First-principles data

revTPSS predicts that NbOsSb (F-43m, #216) has an enthalpy of formation of -0.21 eV/atom. SCAN predicts that SrTaIr (P4/nmm, #129) has an enthalpy of formation of -0.52 eV/atom. DFT (PBEsol) predicts that ordered Ba0.375Sr0.625Sn2 (Pm, #6) has an enthalpy of formation of -0.56 eV/atom. hybrid DFT (HSE06) gives MoPdNi4 (F-43m, #216) an enthalpy of formation of 0.12 eV/atom. r2SCAN+rVV10 predicts that La2Cr2O3S2 (I4/mmm, #139) (remark: not the ground state) has an enthalpy of formation of -2.54 eV/atom. DFT (r2SCAN) predicts that Ta2MoCu6Al3 (Cmmm) has an enthalpy of formation of -0.11 eV/atom. PET-MAD-S 1.6 (machine-learned potential) gives BaCuYSe3 (P2_1/m, #11) an enthalpy of formation of -1.84 eV/atom. DFT (PBEsol) predicts that A15 Cr3Pt has an enthalpy of formation of -0.02 eV/atom. MS2 gives CdZn2SSe2 (I-4m2, #119) (remark: doubtful: it includes the strain energy of another functional's geometry) an enthalpy of formation of -0.65 eV/atom. hybrid DFT (HSE06) predicts that Lu2PtAl3 (R-3m, #166) (remark: doubtful: it includes the strain energy of another functional's geometry) has an enthalpy of formation of -0.87 eV/atom. DFT (r2SCAN) gives Nb3Co2Ga3 (P-62m, #189) an enthalpy of formation of -0.27 eV/atom. DFT (PBEsol) predicts that Na2LiNb3O6 (Cm, #8) has an enthalpy of formation of -2.34 eV/atom.